We ran r²SCAN+rVV10 on Cu2ZnGeTe4 [#121] and found that its −Re(ε)/Im(ε) at a wavelength of 250 nm is 0.00.